Computed values

| compound | case | theory | d_min(Cl-W) at the Cl solute [Å] | d_min(Cl-Si) at the Cl solute [Å] | Bader charge on the Cl solute atom [e] | chlorine solute atomic volume from Voronoi analysis [Å³] |
|---|---|---|---|---|---|---|
| C11b WSi2 with Cl substituted on Si sites at the (103)[010] symmetric tilt grain boundary | most stable site, solute coverage of 1 atom per 1.00 nm² | r2SCAN | 2.48 | 2.51 | -0.77 | 14.7 |